| crystal | symmetry | theory | calculated monolayer bandgap Eg [eV] |
|---|---|---|---|
| La2GeBrCl | P3m1 | HSE06 hybrid DFT | 0.78 |
| AgTaNbS4 | P3m1 | r2SCAN+rVV10 | 0.00 |
| HfZrSeS5 | Pm | HSE06 hybrid DFT | 1.82 |
| Rh2Te2IBr | #8 | HSE06 hybrid DFT | 1.91 |
| Ba3SrPd2 | #12 | r2SCAN+rVV10 | 0.00 |
| C8H7BF3K | Pca21 | HSE06 hybrid DFT | 4.15 |
| TlTcBr6 | #12 | HSE06 hybrid DFT | 0.76 |
| Ge8Se7S | #2 | HSE06 hybrid DFT | 2.01 |